r2SCAN on HSE06 geometries gives Ir incorporated on the Ga sublattice in monoclinic InGaZnO₄ (indium gallium zinc oxide) (P2/m) (Ga and Zn ordered in rows, charge 0, spin 1, about Cs symmetry, nucleus: In with 6 O at 2.15 to 2.23 Å, 3.65 Å from the atom with the most spin, mean of 2 alike) (remark: the isotropic part lacks core polarization) a ¹¹⁵In isotropic hyperfine constant of 3.47 MHz and an axial hyperfine parameter b for indium-115 (with A∥ = a + 2b) of 0.56 MHz.